First-principles data

Formula & Space group & Theory & Remark & Energy of formation [eV/atom] \\
\hline
PdPtGeSi & Pmn2$_1$, no. 31 & rSCAN & doubtful: it includes the strain energy of another functional's geometry & -0.50 \\